{"formula": "Pd2SrAs2", "sg": "I4/mmm", "xc": "WC", "electronic density of states near the Fermi level (within about 0.2 eV) [states/eV per atom]": 0.399}